First-principles data

Ag8Zn3In2 (space group P2/m) was studied in r2SCAN meta-GGA, where its bare conduction-electron plasma energy Ep equals 6.36 eV, its smallest principal Drude plasma energy ħω_p equals 6.31 eV, its lowest plasmon frequency equals 8.64 eV, its −ε′/ε″ (633 nm) equals 1.4, its fraction of incident sunlight absorbed by an opaque specimen equals 18 % and its luminous transmittance T_lum for a 10 nm thin film equals 25 %.
Within r2SCAN meta-GGA, BaPdGe2 (space group #59) is found to have a n(Ba 5p) per atom summed over filled states of 6.0, a barium 5p band centre (filled states only, Fermi level at zero) of -13.72 eV, a n(Pd 4d) per atom summed over filled states of 9.3, a palladium 4d band centre (filled states only, Fermi level at zero) of -3.48 eV, a n(Ge 4s) per atom summed over filled states of 1.6 and a germanium 4s band centre (filled states only, Fermi level at zero) of -8.24 eV.
Within r2SCAN meta-GGA, CeSmN2 (space group R-3m) is found to have a reflectance dip wavelength of 500 nm and a minimum reflectance of the dip of 22 %.
Sc4MgRhGa2 (space group R-3m) was studied in r2SCAN meta-GGA, where its average volume per atom equals 19 A^3/atom.
Zn3FeCr8Se16 (space group #160) was studied in r2SCAN meta-GGA, where its m(Fe) equals -3.32 μB.
Within r2SCAN+U+rVV10 shifted to the HSE06 gap, RbAgMnBr6 (space group #149) is found to have a n∞ of 2.74, a high-frequency dielectric constant of 7.53, an index of refraction at 589 nm of 1.88, a Δn(λ → ∞) of 0.631, a 589 nm birefringence of 0.110 and a direct absorption edge (α = 1 μm⁻¹) of 0.69 eV.
Within r2SCAN+rVV10, Sb(SeO3)2 (space group #146) is found to have a ⟨V_Bader⟩(Sb) of 12.0 Å³, a ⟨V_Bader⟩(Se) of 15.5 Å³ and a ⟨V_Bader⟩(O) of 15.0 Å³.
Ca2ScS3 (space group P-3m1) was studied in r2SCAN meta-GGA (remark: metallic, and in good metals electrons carry most of the heat), where its B/G equals 1.42, its longitudinal sound velocity vL equals 7.02 km s⁻¹, its speed of sound (transverse waves) equals 4.23 km s⁻¹, its mean sound speed equals 4.68 km s⁻¹, its Debye temperature θD equals 505 K and its glass limit of κ_lat equals 1.1 W/(m·K).
Within r2SCAN meta-GGA, Zr2Ni2Ga (space group #71) is found to have a bare conduction-electron plasma energy Ep of 3.87 eV, a smallest principal Drude plasma energy ħω_p of 3.18 eV, a lowest plasmon frequency of 15.84 eV, a −ε′/ε″ (633 nm) of 0.22, a fraction of incident sunlight absorbed by an opaque specimen of 39 % and a luminous transmittance T_lum for a 10 nm thin film of 27 %.
TiRhIn (space group P4/mmm) was studied in r2SCAN meta-GGA, where its shear modulus μ equals 67.0 GPa, its Young's modulus E equals 173 GPa, its Poisson's ratio equals 0.29, its density equals 8.67 g cm⁻³, its hydrostatic bulk modulus equals 139 GPa and its universal elastic anisotropy (AU) equals 0.45.
MnZn2H5 (space group #44) was studied in HSE06 hybrid DFT, where its calculated smallest direct band-gap energy Eg,dir equals 2.55 eV and its calculated band gap in the presence of spin-orbit coupling equals 2.55 eV.
Ca3Cu6Zn2 (space group #229) was studied in r2SCAN meta-GGA, where its absorption cross section per particle volume (C_abs/V) for a small sphere immersed in water, 400 to 700 nm equals 29 μm²/μm³ and its absorption cross section per particle volume (C_abs/V) for a small sphere immersed in water, 700 to 1350 nm equals 4.1 μm²/μm³.